Calculations on Ag2In2SnSb (P-4m2) with PBEsol yield a density of 7.763 g/cm3, an average nearest-neighbor distance of 2.872 angstrom, a lattice parameter a of 4.707 angstrom, a lattice constant c of 6.620 angstrom and a mean Ag-site bond distance (CN = 8) of 2.877 angstrom.

With r²SCAN, we obtain for cubic gallium nitride (biaxially strained by +1.2% in the (110) plane) a density of 6.005 g/cm3, an average nearest-neighbor distance of 1.954 angstrom, a minimum first-shell coordination distance d_min of N of 1.954 angstrom, a longest N bond length in the first coordination shell of 1.965 angstrom and a relative change in the (110) interplanar spacing of -0.626 %. In experiments on unstrained GaN (zincblende, F-43m), the density is 6.095 g/cm³.

Calculations on wurtzite MgO (P63mc) with r²SCAN yield a density of 2.853 g/cm3, an average nearest-neighbor distance of 1.968 angstrom, a lattice parameter a of 3.285 angstrom, a lattice constant c of 5.022 angstrom and an average distance between Mg and its 4 nearest neighbours of 1.972 angstrom. As measured, MgO (Fm-3m) has a density of 3.581 g/cm³.

With r²SCAN, we obtain for TiN (Pm-3m) a density of 4.422 g/cm3, an average nearest-neighbor distance of 2.058 angstrom, a lattice parameter a of 4.115 angstrom and a mean Ti-site bond distance (CN = 4) of 2.058 angstrom. In the lab, TiN (cubic, Fm-3m) shows a density of 5.44 g/cm³ (theoretical density).

Calculations on Zr3VP4 (P3m1) with PBEsol yield a density of 5.513 g/cm3, an average nearest-neighbor distance of 2.513 angstrom, a lattice parameter a of 3.601 angstrom, a lattice constant c of 12.03 angstrom and a mean Zr-site bond distance (CN = 6) of 2.614 angstrom.

With r²SCAN, we obtain for BiCaF5 (C2/c) a density of 6.074 g/cm3, an average nearest-neighbor distance of 2.336 angstrom, a lattice parameter a of 4.293 angstrom, a unit cell dimension b of 15.60 angstrom, a lattice constant c of 5.626 angstrom and an angle β between the conventional lattice vectors a and c of 93.16 deg.

With r²SCAN, we obtain for calcium scandate (Fd-3m) a density of 3.457 g/cm3, an average nearest-neighbor distance of 2.142 angstrom, a lattice parameter a of 9.068 angstrom and a mean Sc-site bond distance (CN = 6) of 2.130 angstrom. As measured, CaSc2O4 (Pnma) has a density of 3.89 g/cm³.

With PBEsol, we obtain for V2DyO6 (P-31m) a density of 5.853 g/cm3, an average nearest-neighbor distance of 1.927 angstrom, a lattice parameter a of 4.931 angstrom, a lattice constant c of 4.856 angstrom and a mean V-site bond distance (CN = 6) of 1.884 angstrom.

With r²SCAN, we obtain for CuAuTiMg (F-43m) a density of 8.749 g/cm3, an average nearest-neighbor distance of 2.737 angstrom, a lattice parameter a of 6.321 angstrom and a mean Cu-site bond distance (CN = 8) of 2.737 angstrom.

Calculations on Ag2RbKCs2Sb2 (Pm) with HSE06 yield a density of 4.377 g/cm3, an average nearest-neighbor distance of 3.253 angstrom, a lattice parameter a of 6.967 angstrom, a unit cell dimension b of 6.693 angstrom, a lattice constant c of 7.178 angstrom and an angle β between the conventional lattice vectors a and c of 105.6 deg.

With PBEsol, we obtain for Mg6S5Se (C2/m) a density of 2.984 g/cm3, an average nearest-neighbor distance of 2.577 angstrom, a lattice parameter a of 6.404 angstrom, a unit cell dimension b of 11.09 angstrom, a lattice constant c of 6.402 angstrom and an angle β between the conventional lattice vectors a and c of 109.5 deg.

With r²SCAN, we obtain for Ag4Pt2GaGe (P-6m2) a density of 11.38 g/cm3, an average nearest-neighbor distance of 2.664 angstrom, a lattice parameter a of 4.304 angstrom, a lattice constant c of 8.770 angstrom and a mean Ag-site bond distance (CN = 11) of 2.895 angstrom.

With r²SCAN, we obtain for AlIn5P6 (P3m1) a density of 4.383 g/cm3, an average nearest-neighbor distance of 2.505 angstrom, a lattice parameter a of 4.116 angstrom, a lattice constant c of 20.32 angstrom and a mean first-shell distance at the P site of 2.526 angstrom.

Calculations on AlSBr (C2/m) with r²SCAN+D3(BJ) yield a density of 2.964 g/cm3, an average nearest-neighbor distance of 2.261 angstrom, a lattice parameter a of 14.00 angstrom, a unit cell dimension b of 3.689 angstrom, a lattice constant c of 6.666 angstrom and an angle β between the conventional lattice vectors a and c of 115.2 deg.

With r²SCAN, we obtain for TaHfSi (Fmmm) a density of 12.58 g/cm3, an average nearest-neighbor distance of 2.655 angstrom, a lattice parameter a of 5.131 angstrom, a unit cell dimension b of 8.788 angstrom, a lattice constant c of 9.079 angstrom and a mean Hf-site bond distance (CN = 15) of 3.081 angstrom.

Calculations on Sc3RuCu2 (P4/mmm) with r²SCAN yield a density of 5.986 g/cm3, an average nearest-neighbor distance of 2.777 angstrom, a lattice parameter a of 3.223 angstrom, a lattice constant c of 9.692 angstrom and a mean Cu-site bond distance (CN = 14) of 2.993 angstrom.

With HSE06, we obtain for Os3Ti2P2 (R3m) a density of 12.09 g/cm3, an average nearest-neighbor distance of 2.479 angstrom, a lattice parameter a of 4.119 angstrom, a lattice constant c of 20.43 angstrom and a mean first-shell distance at the Os site of 2.675 angstrom.

With r²SCAN, we obtain for VIrMn (P63/mmc) a density of 13.19 g/cm3, an average nearest-neighbor distance of 2.438 angstrom, a lattice parameter a of 4.075 angstrom, a lattice constant c of 5.220 angstrom and a mean Mn-site bond distance (CN = 11) of 2.584 angstrom.

Calculations on cubic antiperovskite Mg3NSb (biaxially strained by +0.8% in the (001) plane) with r²SCAN yield a density of 4.194 g/cm3, an average nearest-neighbor distance of 2.353 angstrom, a minimum first-shell coordination distance d_min of Sb of 3.073 angstrom, a longest Sb bond length in the first coordination shell of 3.093 angstrom and a relative change in the (001) interplanar spacing of -0.491 %.

With r²SCAN, we obtain for BiAg5Ba2Se3S3 (Cm) a density of 6.434 g/cm3, an average nearest-neighbor distance of 2.708 angstrom, a lattice parameter a of 14.07 angstrom, a unit cell dimension b of 4.320 angstrom, a lattice constant c of 11.55 angstrom and an angle β between the conventional lattice vectors a and c of 94.69 deg.

With PBEsol, we obtain for MgAu2SiSe2Te2 (C2) a density of 6.813 g/cm3, an average nearest-neighbor distance of 2.469 angstrom, a lattice parameter a of 13.61 angstrom, a unit cell dimension b of 4.964 angstrom, a lattice constant c of 6.746 angstrom and an angle β between the conventional lattice vectors a and c of 113.2 deg.

With r²SCAN, we obtain for LuRu2 (Fd-3m) a density of 12.29 g/cm3, an average nearest-neighbor distance of 2.772 angstrom, a lattice parameter a of 7.414 angstrom and a mean Ru-site bond distance (CN = 6) of 2.621 angstrom.

Calculations on Cs2KInCl6 (R-3) with HSE06 yield a density of 3.104 g/cm3, an average nearest-neighbor distance of 2.794 angstrom, a lattice parameter a of 7.905 angstrom, a lattice constant c of 18.76 angstrom, an average distance between K and its 6 nearest neighbours of 3.055 angstrom and an average distance between Cs and its 6 nearest neighbours of 3.695 angstrom.

With HSE06, we obtain for CdMgGe2P3As (P1) a density of 4.079 g/cm3, an average nearest-neighbor distance of 2.400 angstrom, a lattice parameter a of 5.789 angstrom, a unit cell dimension b of 5.834 angstrom, a lattice constant c of 6.780 angstrom and an average distance between Cd and its 4 nearest neighbours of 2.593 angstrom.

With r²SCAN, we obtain for SnSi9 (Imm2) a density of 2.885 g/cm3, an average nearest-neighbor distance of 2.374 angstrom, a lattice parameter a of 3.921 angstrom, a unit cell dimension b of 19.63 angstrom, a lattice constant c of 5.555 angstrom and an average distance between Si and its 4 nearest neighbours of 2.390 angstrom.

Calculations on Al5In3P6As2 (R3m) with r²SCAN yield a density of 3.677 g/cm3, an average nearest-neighbor distance of 2.431 angstrom, a lattice parameter a of 4.016 angstrom, a lattice constant c of 79.05 angstrom and a mean As-site bond distance (CN = 4) of 2.491 angstrom.

Calculations on CuCd5 (P4/mmm) with r²SCAN yield a density of 8.820 g/cm3, an average nearest-neighbor distance of 2.921 angstrom, a lattice parameter a of 3.093 angstrom, a lattice constant c of 12.31 angstrom and a mean Cd-site bond distance (CN = 12) of 3.069 angstrom.

With r²SCAN, we obtain for Ta2WNb2C5 (P3m1) a density of 11.64 g/cm3, an average nearest-neighbor distance of 2.237 angstrom, a lattice parameter a of 3.017 angstrom, a lattice constant c of 14.32 angstrom and a mean Nb-site bond distance (CN = 6) of 2.271 angstrom.

With r²SCAN, we obtain for Hf2Al (P63/mmc) a density of 10.77 g/cm3, an average nearest-neighbor distance of 2.836 angstrom, a lattice parameter a of 4.818 angstrom, a lattice constant c of 5.888 angstrom and a mean first-shell distance at the Hf site of 3.071 angstrom. Measurements on Hf2Al (I4/mcm) find a density of 10.283 g/cm³ (X-ray).

Calculations on Y2SiTe (P4/mmm) with r²SCAN yield a density of 5.079 g/cm3, an average nearest-neighbor distance of 2.995 angstrom, a lattice parameter a of 4.266 angstrom, a lattice constant c of 5.990 angstrom and a mean Te-site bond distance (CN = 6) of 3.009 angstrom.

Calculations on Cd3PdIr2 (Cmmm) with r²SCAN yield a density of 13.83 g/cm3, an average nearest-neighbor distance of 2.780 angstrom, a lattice parameter a of 4.524 angstrom, a unit cell dimension b of 13.56 angstrom, a lattice constant c of 3.241 angstrom and a mean Cd-site bond distance (CN = 8) of 2.782 angstrom.

With r²SCAN, we obtain for AlInZn3Se5S (R3) a density of 4.795 g/cm3, an average nearest-neighbor distance of 2.411 angstrom, a lattice parameter a of 6.875 angstrom, a lattice constant c of 19.41 angstrom, an average distance between Se and its 3 nearest neighbours of 2.472 angstrom and an average distance between S and its 3 nearest neighbours of 2.399 angstrom.